Calculated properties

r2SCAN+rVV10 gives AgCuAs2Se4 [Fmm2] an electrons per atom (filled shells, As 4p) of 2.9, an electrons per atom (filled shells, Se 4p) of 4.4 and a band centre from the Fermi level (filled shells, Se 4p) of -3.66 eV.

r2SCAN gives Zr$_{2}$MnGa [#123] an electrons per atom (filled shells, Zr 4d) of 3.2, a band centre from the Fermi level (filled shells, Zr 4d) of -1.71 eV, an electrons per atom (filled shells, Mn 3d) of 5.5, a band centre from the Fermi level (filled shells, Mn 3d) of -2.68 eV, an electrons per atom (filled shells, Ga 4s) of 1.1 and a band centre from the Fermi level (filled shells, Ga 4s) of -6.70 eV.

r2SCAN+U gives V(SO$_{4}$)F [#2] an electrons per atom (filled shells, F 2p) of 5.6 and a band centre from the valence band top (filled shells, F 2p) of -5.23 eV.

r2SCAN predicts that SmBS3 [Pna21] has an electrons per atom (filled shells, Sm 5d) of 1.7, an electrons per atom (filled shells, B 2p) of 2.3, an electrons per atom (filled shells, S 3p) of 4.5 and a band centre from the valence band top (filled shells, S 3p) of -2.35 eV.

r2SCAN+rVV10 predicts that C$_{16}$H$_{12}$NiO$_{12}$ [#2] has an electrons per atom (filled shells, Ni 3d) of 8.2, a band centre from the valence band top (filled shells, Ni 3d) of -0.98 eV, an electrons per atom (filled shells, H 1s) of 0.5, a band centre from the valence band top (filled shells, H 1s) of -7.07 eV, an electrons per atom (filled shells, C 2p) of 2.3 and a band centre from the valence band top (filled shells, C 2p) of -5.71 eV.

r2SCAN predicts that CrCo$_{2}$Ni [#123] has an electrons per atom (filled shells, Cr 3d) of 5.0, a band centre from the Fermi level (filled shells, Cr 3d) of -2.88 eV, an electrons per atom (filled shells, Co 3d) of 7.8, a band centre from the Fermi level (filled shells, Co 3d) of -2.75 eV, an electrons per atom (filled shells, Ni 3d) of 8.8 and a band centre from the Fermi level (filled shells, Ni 3d) of -2.51 eV.

r2SCAN+rVV10 gives Ho2Sb5 [P21/m] an electrons per atom (filled shells, Ho 5d) of 2.2, a band centre from the Fermi level (filled shells, Ho 5d) of -2.65 eV, an electrons per atom (filled shells, Sb 5s) of 1.6, a band centre from the Fermi level (filled shells, Sb 5s) of -9.31 eV, an electrons per atom (filled shells, Sb 5p) of 3.4 and a band centre from the Fermi level (filled shells, Sb 5p) of -2.86 eV.

r2SCAN gives Co2SbAs [Pmmn] an electrons per atom (filled shells, As 4s) of 1.7, a band centre from the Fermi level (filled shells, As 4s) of -11.95 eV, an electrons per atom (filled shells, As 4p) of 3.6 and a band centre from the Fermi level (filled shells, As 4p) of -4.43 eV.

r2SCAN+rVV10 predicts that Na$_{2}$TlYCl$_{6}$ [#148] has an electrons per atom (filled shells, Tl 6s) of 2.0, a band centre from the valence band top (filled shells, Tl 6s) of -2.67 eV, an electrons per atom (filled shells, Tl 6p) of 0.7, an electrons per atom (filled shells, Y 4d) of 1.6, an electrons per atom (filled shells, Cl 3p) of 5.6 and a band centre from the valence band top (filled shells, Cl 3p) of -1.73 eV.

r2SCAN predicts that NiRhZnIn [Pmmm] has an electrons per atom (filled shells, In 5s) of 1.2, a band centre from the Fermi level (filled shells, In 5s) of -6.86 eV, an electrons per atom (filled shells, In 5p) of 2.5 and a band centre from the Fermi level (filled shells, In 5p) of -4.12 eV.

r2SCAN predicts that Y$_{4}$Rh$_{4}$Ga [#12] has an electrons per atom (filled shells, Y 4d) of 1.9, a band centre from the Fermi level (filled shells, Y 4d) of -2.31 eV, an electrons per atom (filled shells, Rh 4d) of 8.5, a band centre from the Fermi level (filled shells, Rh 4d) of -2.49 eV, an electrons per atom (filled shells, Ga 4s) of 1.2 and a band centre from the Fermi level (filled shells, Ga 4s) of -7.11 eV.

r2SCAN gives Y$_{2}$Co$_{5}$Ga$_{4}$ [#69] an electrons per atom (filled shells, Ga 4p) of 2.5 and a band centre from the Fermi level (filled shells, Ga 4p) of -3.13 eV.

r2SCAN+U+rVV10 predicts that CsCuMnCl$_{5}$ [#15] has an electrons per atom (filled shells, Cl 3p) of 5.6 and a band centre from the valence band top (filled shells, Cl 3p) of -2.43 eV.

r2SCAN gives CaInGe [#12] an electrons per atom (filled shells, In 5s) of 1.2, a band centre from the Fermi level (filled shells, In 5s) of -5.89 eV, an electrons per atom (filled shells, In 5p) of 2.2, a band centre from the Fermi level (filled shells, In 5p) of -3.68 eV, an electrons per atom (filled shells, Ge 4s) of 1.5 and a band centre from the Fermi level (filled shells, Ge 4s) of -8.46 eV.

r2SCAN predicts that Bi3(TeO6)(BO3) [P63] has an electrons per atom (filled shells, Te 5s) of 0.7, a band centre from the valence band top (filled shells, Te 5s) of -9.65 eV, an electrons per atom (filled shells, Te 5p) of 1.2, a band centre from the valence band top (filled shells, Te 5p) of -5.47 eV, an electrons per atom (filled shells, O 2p) of 5.0 and a band centre from the valence band top (filled shells, O 2p) of -2.82 eV.

r2SCAN predicts that KGaH$_{2}$ [#62] has an electrons per atom (filled shells, K 3p) of 6.0, a band centre from the valence band top (filled shells, K 3p) of -14.98 eV, an electrons per atom (filled shells, Ga 4s) of 1.0, a band centre from the valence band top (filled shells, Ga 4s) of -7.17 eV, an electrons per atom (filled shells, Ga 4p) of 2.4 and a band centre from the valence band top (filled shells, Ga 4p) of -2.89 eV.

r2SCAN predicts that MnFe$_{2}$ [#141] has an electrons per atom (filled shells, Mn 3d) of 5.7, a band centre from the Fermi level (filled shells, Mn 3d) of -2.79 eV, an electrons per atom (filled shells, Fe 3d) of 6.7 and a band centre from the Fermi level (filled shells, Fe 3d) of -3.01 eV.

r2SCAN predicts that La$_{3}$Rh$_{4}$Si$_{2}$ [#12] has an electrons per atom (filled shells, La 5d) of 2.0, a band centre from the Fermi level (filled shells, La 5d) of -2.48 eV, an electrons per atom (filled shells, La 4f) of 0.2, a band centre from the Fermi level (filled shells, La 4f) of -1.96 eV, an electrons per atom (filled shells, Rh 4d) of 8.4 and a band centre from the Fermi level (filled shells, Rh 4d) of -2.60 eV.

r2SCAN predicts that Ba$_{5}$In$_{9}$ [#63] has an electrons per atom (filled shells, Ba 5p) of 5.9, a band centre from the Fermi level (filled shells, Ba 5p) of -14.10 eV, an electrons per atom (filled shells, In 5s) of 1.3, a band centre from the Fermi level (filled shells, In 5s) of -5.44 eV, an electrons per atom (filled shells, In 5p) of 2.5 and a band centre from the Fermi level (filled shells, In 5p) of -2.03 eV.

r2SCAN predicts that V2CrIrN [P4/mmm] has an electrons per atom (filled shells, N 2p) of 4.1 and a band centre from the Fermi level (filled shells, N 2p) of -6.50 eV.

r2SCAN+U predicts that Sr$_{2}$NiV$_{11}$O$_{22}$ [#6] has an electrons per atom (filled shells, Ni 3d) of 8.2, a band centre from the valence band top (filled shells, Ni 3d) of -4.03 eV, an electrons per atom (filled shells, V 3d) of 3.0, a band centre from the valence band top (filled shells, V 3d) of -3.30 eV, an electrons per atom (filled shells, O 2p) of 5.0 and a band centre from the valence band top (filled shells, O 2p) of -4.57 eV.

r2SCAN+U predicts that MnMoF$_{6}$ [#2] has an electrons per atom (filled shells, Mn 3d) of 5.1, a band centre from the valence band top (filled shells, Mn 3d) of -1.70 eV, an electrons per atom (filled shells, Mo 4d) of 3.4, a band centre from the valence band top (filled shells, Mo 4d) of -3.92 eV, an electrons per atom (filled shells, F 2p) of 5.6 and a band centre from the valence band top (filled shells, F 2p) of -4.51 eV.

r2SCAN gives AgAlSnS4 [I-4] an electrons per atom (filled shells, S 3p) of 4.7 and a band centre from the valence band top (filled shells, S 3p) of -2.40 eV.

r2SCAN+rVV10 gives C7H19CoN12 [P-1] an electrons per atom (filled shells, H 1s) of 0.6 and a band centre from the valence band top (filled shells, H 1s) of -5.76 eV.